Computed values

* amorphous In-Ga-Zn oxide (In:Ga:Zn = 4:1:1), O atom (neighbours Ga at 1.96 Å (which has 4 O), Zn at 2.01 Å (4 O), In at 2.05 Å (4 O); 1.81 Å from the defect) at an O vacancy (charge +2; the missing O was bonded to 3 In and 1 Ga; nearest metals Ga at 1.6 Å, In at 2.1 Å, In at 2.5 Å, In at 2.8 Å and In at 3.3 Å): DFT (r2SCAN) (remark: such values missed their lab check; a learned potential made the glass) ¹⁷O QCC (C_Q) 4.33 MHz, quadrupolar asymmetry 0.60